Computed values

ωB97X-D3(BJ) run on protonolysis reaction AlF3(g) + CH3OH(g) → Al(CH3O)F2(g) + HF(g) finished: length of the newly formed Al–O bond in the first product = 1.67 Å, Al-O Mayer BO (bond formed, product 1) = 1.24, first product's Hirshfeld charge on aluminum = 0.80 e, length of the newly formed H–F bond in the second product = 0.93 Å, Mayer bond order of the new H-F bond in the second product = 0.97
ωB97X-D3(BJ) run on intermediate of the gas-phase ligand exchange Cu(P(CH3)3)(acac) + AlH3 → CuH(P(CH3)3) + AlH2(acac), singlet, with both the old and the new bonds; acac: acetylacetonate finished: d(Al–O) for the bond formed by the reaction = 1.84 Å, bond order (Mayer) of the Al–O bond formed on going from reactants to products = 0.66
ωB97X-D3(BJ) run on gas-phase reaction Al(CH3CH(CH3)O)(CH3)2 + Si(OH)(OSiH3)3 → Al(CH3)2(OH) + Si(OSiH3)3(OCH(CH3)2), second reactant: a molecular model of a lone silanol; surface modeled: silica finished: length of the newly formed Al–O bond in the first product = 1.71 Å, Al-O Mayer BO (bond formed, product 1) = 1.19, first product's Hirshfeld charge on aluminum = 0.62 e, length of the newly formed Si–O bond in the second product = 1.62 Å, Mayer bond order of the new Si-O bond in the second product = 1.22, Hirshfeld charge q(Si) at the reaction site of product 2 = 0.60 e
B3LYP-D4/C-PCM run on the second intermediate in the aqueous cleavage of the Al-O bond of [Al(OH)3-OSi(OH)3]⁻ (a cluster model of a silicate of Al) by HF with H3O⁺, 3 further explicit waters, etchant at 1 mol/L, its parts already together, a path on which the metal first binds the new group; at this point: with the bond whole and a new group other than water on the metal finished: r(Al–O_leaving) = 1.955 Å, aluminum–fluorine distance in the new bond = 1.731 Å, angle subtended at the central atom by the added group and the leaving group = 91 degrees
B3LYP-D4/C-PCM run on second TS in the aqueous Al-O bond-breaking reaction between HF and the AlF2(H2O)-OAl(OH)2(H2O) cluster model of Al2O3, 3 further explicit waters, etchant at 1 mol/L, a path on which the metal first binds the new group; at this point: Al-O breaks finished: r(Al–O_leaving) = 2.713 Å, magnitude of the imaginary frequency ν‡ = 105 cm⁻¹
B3LYP-D4/C-PCM run on first transition state in the aqueous cleavage of the Al-O bond of Al(OH)2(H2O)-OSi(OH)3 (a cluster model of a silicate of Al) by two HF, 3 further explicit waters, etchant at 1 mol/L, its parts already together, a path on which the metal first binds the new group; at this point: Al-F forms and H transfer finished: r(Al–O_leaving) = 1.725 Å, magnitude of the imaginary frequency ν‡ = 81 cm⁻¹, aluminum–fluorine separation along the forming bond = 2.614 Å, angle between the incoming and leaving groups at the reaction center = 82 degrees